Simulation summary

Within r2SCAN+rVV10, Mg2HgO3 (P63/mmc) is found to have a formation energy per atom of -2.1 eV/atom.

Within r2SCAN+rVV10, orthorhombic Pt2 Se6 Sn1 V1 (Pnnm, #58) is found to have a formation energy per atom of -0.6 eV/atom.

Within r2SCAN+rVV10, VAu5BeSb3 (Pmma) is found to have a formation energy per atom of 0.0 eV/atom.

orthorhombic Co1 Ge1 Sc1 (Pnma, #62) was studied in r²SCAN, where its formation energy per atom equals -0.7 eV/atom.